Simulation summary

When trigonal NbSe2Te2W in P3m1, no. 156 is calculated with hybrid DFT (HSE06), the density of states within about 0.2 eV of the Fermi energy is 0.427 states/eV per atom.

We ran hybrid DFT (HSE06) on tetragonal Ag3Y2 in I4/mmm, no. 139 and found that its density of states within about 0.2 eV of the Fermi energy is 0.529 states/eV per atom, its G_VRH is 28.41 GPa, its E_VRH is 75.20 GPa, its elastic tensor component C11 is 91.59 GPa, its elastic tensor component C12 is 62.59 GPa and its elastic tensor component C13 is 57.98 GPa.

When cubic CuTa2W in Fm-3m, no. 225 is calculated with DFT (PBEsol), the density of states within about 0.2 eV of the Fermi energy is 0.842 states/eV per atom and the mean Fermi velocity ⟨vF⟩ is 3.470 10⁵ m/s.

When orthorhombic ordered Nb0.5Ta0.5Mo2 in Cmm2, no. 35 is calculated with WC, the density of states within about 0.2 eV of the Fermi energy is 0.549 states/eV per atom.

We ran SCAN on hexagonal InSe2V in P-6m2, no. 187 and found that its density of states within about 0.2 eV of the Fermi energy is 0.560 states/eV per atom and its mean Fermi velocity ⟨vF⟩ is 3.586 10⁵ m/s.

When orthorhombic BeZr in Cmcm, no. 63 is calculated with SCAN, the density of states within about 0.2 eV of the Fermi energy is 1.265 states/eV per atom and the mean Fermi velocity ⟨vF⟩ is 2.775 10⁵ m/s.

When orthorhombic LiSe in Immm, no. 71 is calculated with r2SCAN+D3(BJ), the density of states within about 0.2 eV of the Fermi energy is 0.267 states/eV per atom and the mean Fermi velocity ⟨vF⟩ is 8.457 10⁵ m/s.

When cubic AgCa2Cd in Fm-3m, no. 225 is calculated with hybrid DFT (HSE06), the density of states within about 0.2 eV of the Fermi energy is 0.771 states/eV per atom, the mean Fermi velocity ⟨vF⟩ is 6.652 10⁵ m/s, the G_VRH is 15.57 GPa, the E_VRH is 40.35 GPa, the elastic tensor component C11 is 47.07 GPa and the elastic tensor component C12 is 25.84 GPa.

When monoclinic NbSe4W in P2/m, no. 10 is calculated with DFT (LDA), the density of states within about 0.2 eV of the Fermi energy is 0.514 states/eV per atom.

We ran DFT (LDA) on Sr2NiCuSb2 in P-6m2 (+1.2% biaxial strain in the (0001) plane) and found that its density of states within about 0.2 eV of the Fermi energy is 0.622 states/eV per atom, its energy relative to the unstrained structure is 3.391 meV atom⁻¹ and its half-trace of the in-plane stress tensor (compression negative) is 1.982 GPa.

When tetragonal Al5IrRh4 in P4/mmm, no. 123 is calculated with DFT (PBEsol), the density of states within about 0.2 eV of the Fermi energy is 0.246 states/eV per atom, the G_VRH is 109.9 GPa, the E_VRH is 282.6 GPa, the elastic tensor component C11 is 346.4 GPa, the elastic tensor component C12 is 156.5 GPa and the elastic tensor component C13 is 157.1 GPa.

When monoclinic CTaZr in C2/m, no. 12 is calculated with DFT (PBEsol), the density of states within about 0.2 eV of the Fermi energy is 0.564 states/eV per atom, the direction-averaged Drude plasma frequency is 3.381 eV and the ⟨ρλ⟩ (orientational average) is 15.97 10⁻¹⁶ Ω m².